Calculated properties

1. triclinic F1 O27 S4 Tc1 Te7 [P1]: r2SCAN+rVV10 (remark: the magnetic order is undecided) magnetization M 0.1 μB per atom
2. rhombohedral Al1 O6 Y3 [R3̄], oxygen vacancy defect: the study of a defect (r2SCAN, against HSE06's band edges) E_f(V_O) at EF = E_VBM + Eg/2 in the O-poor limit 0.33 eV
3. trigonal B4 Cd2 Ti3 [P3̄m1]: GGA-PBEsol shear modulus of elasticity 86 GPa, elastic modulus 216 GPa
4. tetragonal Ge2 Ni2 Sr1 [I4/mmm], (1 0 2) surface, no spin: GGA-PBEsol surface energy 1.1 J m-2
5. monoclinic ordered In₀.₂₅Ga₀.₇₅Te [P2/m]: r2SCAN+rVV10 mass density 5.33 g cm⁻³, energy relative to competing phases 9 meV atom⁻¹, crystal binding energy relative to isolated atoms 3.13 eV per atom
6. orthorhombic Cd1 P2 Si1 [Pna2₁], (2 1 0) surface: r2SCAN+rVV10 surface energy 0.9 J m-2
7. GeO2 [Pnma]: HSE calculated Eg (direct) 5.07 eV, calculated E_gap with SO coupling 5.00 eV, mass density 4.51 g cm⁻³, energy relative to competing phases 80 meV atom⁻¹ [experiment: GeO2 (rutile, P42/mnm): band gap 4.68 eV; GeO2 (α): density 6.239 g/cm³]
8. monoclinic As4 Au2 La2 Tb1 [Cm]: r²SCAN volume per atom 25 Å³ per atom
9. triclinic Hf12 O23 [P1], (0 1 1) surface: r²SCAN (remark: may be polar) surface energy 1.5 J m-2
10. cubic Fe1 Re1 Si1 V1 [F4̄3m]: r²SCAN magnetization M 0.0 μB per atom
11. tetragonal P32 Pt1 Si8 Sn8 Zn15 [P4̄]: r²SCAN calculated bandgap energy 0.2 eV
12. trigonal I6 Pb1 Ti1 [P3̄m1]: r²SCAN bulk modulus 4 GPa
13. hexagonal Hg1 In1 Mg6 [P6̄m2], interstitial hydrogen atom: r²SCAN binding energy (BE) of one additional H atom -0.11 eV, volume change on inserting one H atom -0.8 Å³, change in total cell magnetisation on addition of one hydrogen atom 0.00 Bohr magnetons
14. orthorhombic Ba2 In2 O5 [Ima2]: r2SCAN+U E_form -2.4 eV per atom
15. orthorhombic B8 Mn9 Si2 [Immm]: r²SCAN (remark: the magnetic order is undecided) largest local moment 2.27 Bohr magnetons, magnetization 0.64 T, absolute DOS spin polarization at EF 13 %, energy change from FM to the most stable non-FM ordering -19.1 meV per magnetic atom
16. tetragonal Hf2 Ir1 N2 [I4/mmm], (0 0 1) surface: r²SCAN electron work function 2.1 eV
17. eta-Hf3N2 [R-3m], (01-15) surface: r²SCAN r2SCAN-calculated energy of nondissociative adsorption of H₂O -0.87 eV
18. monoclinic Co4 Ni1 Pt1 [C2], (0 0 1) surface: r²SCAN electron work function 4.9 eV
19. Ca2MgPd13Si2 [P4mm]: r²SCAN E_form -0.6 eV per atom
20. OsPt2 [Immm]: r²SCAN E_form 0.2 eV per atom
21. tetragonal Pd1 Pt2 Y1 [P4/mmm], (1 1 0) surface: DFT-LDA surface energy 2.1 J m-2
22. orthorhombic Al1 Gd3 S6 [Cmc2₁]: r²SCAN volume per atom 23 Å³ per atom
23. ZnAlON [Pmn21]: r²SCAN E_form -1.7 eV per atom
24. monoclinic Ca1 Cd3 In1 Li1 O6 [C2]: HSE calculated Eg (direct) 2.75 eV, calculated E_gap with SO coupling 2.53 eV
25. rhombohedral N13 Sc9 Ti3 [R3]: r²SCAN magnetization M 0.0 μB per atom
26. orthorhombic Ag1 Cu2 P1 S4 [Pmn2₁], nickel substituting for copper: the study of a defect (r2SCAN, against HSE06's band edges) ΔEf of the defect at midgap under optimal growth conditions for its formation 0.62 eV
27. monoclinic Ca1 H1 Na1 O1 [Pm]: r²SCAN volume per atom 14 Å³ per atom
28. monoclinic Cs1 N8 O4 Zr10 [P2₁/m]: r²SCAN shear modulus of elasticity 53 GPa, elastic modulus 141 GPa
29. tetragonal Bi17 Ca1 Mg18 Na17 Rh1 [P4mm], (0 0 1) surface: r²SCAN (remark: on the Na side of (001), next to Rh) ΔE‡_diss from CH₄(g) (r²SCAN) 0.53 eV, ΔE‡_diss(CH₄*, r²SCAN) 0.64 eV, CH₄ dissociation TS energy (r2SCAN) 0.53 eV, EFS(CH₄ dissociation, adjacent fragments, r²SCAN) -0.28 eV
30. hexagonal Ga1 Pt1 [P6₃/mmc], (101̄0) surface, sites: 2: the study of adsorption in the RPA (on RPBE's orbitals and structures) RPA energy of H at the top site relative to its most stable non-top site 0.51 eV, RPA energy of atop CO relative to its most stable non-atop site 0.02 eV
31. trigonal N11 Na1 Nb4 Sc2 Ti4 [P3̄m1]: r²SCAN E_form -1.7 eV per atom
32. cubic Li1 Na1 Rb6 Si8 [P2₁3], no spin: r2SCAN+rVV10 shear modulus of elasticity 8.5 GPa, elastic modulus 22.2 GPa